- RaPdO3 [P63mc]: TPSSh computed band gap 2.61 eV
- K5AgO2Po [P4/mmm]: DD-RSH-CAM computed band gap 3.39 eV
- Pt3Se8 [R-3]: HISS computed band gap 0.00 eV
- cesium rubidium calcium chloride CsRbCaCl4 [I4mm], (001) plane strained biaxially by +1.2%: DFT-PBEsol computed band gap 4.94 eV
- cobalt iridium silicide CoIr2Si6 [P-3m1]: PBEsol+DMFT computed band gap 0.00 eV
- Rb3SeO4H [P-43m]: DFT-HSE06 computed band gap 3.57 eV
- Sb2S3 [P-1]: HSE06+D3(BJ) computed band gap 2.36 eV [experiment: Sb2S3 (antimonite, Pnma): band gap = 1.7 eV]
- hafnium zirconium titanium nitride Hf2ZrTi3N6 [C2/m], -1.6% [100] uniaxial strain: DFT-HSE06 computed band gap 0.00 eV
- intermetallic CaRuPdIn [F-43m]: MS2 computed band gap 0.00 eV
- Cs2SiS3 [C2/m]: SCAN0 computed band gap 5.00 eV
- BaMgOS [P63mc]: AK13 computed band gap 5.53 eV
- GaAl4P5 [I-4], +1% biaxial strain in the (110) plane: DD-PBE0 computed band gap 2.20 eV